Computed values

## TiCuAl2 (space group P4/mmm)
SCAN results
remark: doubtful: it includes the strain energy of another functional's geometry
E_f: -0.45 eV atom⁻¹